Calculated properties

GdYZn2As2O2 (space group P4mm) | r2SCAN | net moment 0.00 μB/atom
SrLa$_2$P (space group R$\bar{3}$m, #166) | r2SCAN+rVV10 | nearest neighbours (La–P) 2.92 Å | nearest neighbours (Sr–Sr) 4.17 Å